Compound; System; Theory; Single-axis r.m.s. atomic displacement √⟨u²⟩ of F at T = 298 K (r2SCAN meta-GGA) [Å]
double perovskite Cs₂NaBiF₆; element: F; r2SCAN, harmonic; 0.171